Simulation summary

With CCSD(T)//ωB97X-D3(BJ), we obtain for the gas-phase dissociative ionization e⁻ + AlCl2(dmae) → AlCl(dmae) + Cl⁺ + 2 e⁻ (dmae: 2-dimethylaminoethoxo) (remark: not checked against measurements) a thermodynamic threshold energy at 0 K of 18.31 eV.
Calculations on layered hexagonal GaN alloyed with Ca and Si (16.7% and 16.7% of the cation sublattice, respectively), flat layers imposed (wz (0001) in-plane lattice, ε<sub>∥</sub> = 0%, 1 SQS, Ga<sub>32</sub>Ca<sub>8</sub>Si<sub>8</sub>N<sub>48</sub>) with PBEsol (remark: not checked against measurements) yield a relative energy with respect to the wurtzite film of 470.4 meV per formula unit.
With PBEsol, we obtain for the band of the Si-O stretch of OH bonded to Si (mixed with the motion of the slab's own bonds; the higher in wavenumber of 2 such; 3 modes per cell) at the reacting site after the step O-MoCl4* + BEt3 → O-MoEtCl3* + BEt2Cl (earlier: MoCl5 binds at O-H and loses Cl as HCl) on OH-terminated α-cristobalite SiO<sub>2</sub>(101) with 4.9 single Si-OH groups per nm² (simulation cell of 1.6 nm²) (remark: not checked against measurements; the product may have lower forms) an IR band intensity per simulation cell (electric field along the surface normal) of 28 km/mol.
Calculations on a nitrogen-site vacancy complexed with a scandium atom occupying an aluminum lattice site in 2H-aluminum nitride (charge -1, spin 1, about Cs symmetry, nucleus: Al with 4 N at 1.89 to 1.90 Å, 4.84 Å from the atom with the most spin) with r2SCAN on HSE06 geometries (remark: the isotropic part lacks core polarization) yield an isotropic ²⁷Al HFCC of 8.46 MHz and a b(²⁷Al) = (A<sub>∥</sub> − A<sub>iso</sub>)/2 of 0.74 MHz.
Calculations on the reaction Sn(OCH3)3* + F* → Sn vacancy + SnF(OCH3)3(g) at a top Sn atom (originally bonded to 6 F) on SnF4(001) (1.65 nm² cell) with HSE06-D3(BJ)//r2SCAN+rVV10 (remark: not checked against measurements) yield an E<sub>des</sub>(etch product) of 4.35 eV.
Calculations on a single Pb atom adsorbed on Cu(110) with r2SCAN+rVV10 yield a d<sub>min</sub>(adatom–Cu) at the saddle point of the lowest-energy hopping path of 2.56 Å, an elevation above the unadsorbed surface's outermost atom at the activated state of the easiest hop of 1.61 Å, a Bader charge at the saddle point for the most favorable hop of 0.29 e and a magnitude of the adatom's Hirshfeld magnetic moment (spin only) at the easiest hop's transition state of 0.00 Bohr magnetons.
Calculations on a free-standing (112) film of 8 cation layers cut from tetragonal (P42/nmc) Hf0.5Zr0.5O2 (indexed on a 3.6 × 3.6 × 5.2 Å cell, Hf and Zr in alternate planes, with 1 × (O replaced by 2 F) on each face per 37 Å² cell) with r2SCAN+rVV10 (remark: not checked against measurements; it may have no barrier to the lower form; only metastable) yield a deviation of the cation interplanar spacing d_7,8 from its bulk value (planes indexed from the higher-vacuum-level surface) of -10.2 %.
With transition-state theory on r2SCAN+rVV10, we obtain for the reaction Si-CH3 + HBr → Si-Br + CH4 of one molecule with one Si-CH3 bond in hydrogenated amorphous SiC with 42 atomic percent hydrogen (simulated as Si<sub>40</sub>C<sub>44</sub>H<sub>60</sub>) (at one 1.89 Å Si–C bond chosen for a low-energy product, with the attacked Si bonded to 4 C and the leaving C bonded to 3 H and 1 Si at 104°, 109° and 122° to the bond) (remark: not checked against measurements; the glass is a bond-switching model; the highest of 2 saddles; a higher saddle may lie on the way; no tunnelling or back reaction) a decadic logarithm of the kinetic prefactor in s⁻¹ with the zero-point vibrational term at 25 °C of 12.3, a log10 of the rate constant in s⁻¹ from the pre-reaction complex at 400 °C of -2.1, a log10 of the reaction rate per bond in s⁻¹ at 400 °C, in equilibrium with the gas at 1 bar of -7.4, a decadic logarithm of the kinetic prefactor in s⁻¹ with the zero-point vibrational term at 400 °C of 12.2, a log10 of the rate constant in s⁻¹ from the pre-reaction complex at 900 °C of 4.0 and a log10 of the reaction rate per bond in s⁻¹ at 900 °C, in equilibrium with the gas at 1 bar of -2.0.